Computed values

Formula & Symmetry & System & Functional & Film thickness t between the outermost non-hydrogen atom centers [angstrom] & Minimum pair distance r$_{min}$ (H atoms omitted) [angstrom] \\
\hline
zinc-blende SiGe & F-43m & (110) surface, 13.8 Å film, hydrogen-capped & PBEsol & 11.70 & 2.382 \\
hexagonal-diamond germanium & - & (10-10) facet, 13.9 Å film, hydrogen-capped & PBEsol & 11.45 & 2.445 \\
diamond cubic Si & Fd-3m & (111) surface, 18.9 Å film, hydrogen-capped & PBE & 16.51 & 2.359 \\
alpha-elemental tin & - & (001) facet, 5.0 Å film, hydrogen-capped & PBE & 3.192 & 2.837 \\
3C-carborundum & - & (110) facet, 7.7 Å film, hydrogen-capped & PBE & 6.177 & 1.879 \\
SiSn & Imm2 & (100) facet, 4.2 Å film, hydrogen-capped & r2SCAN & 2.421 & 2.332 \\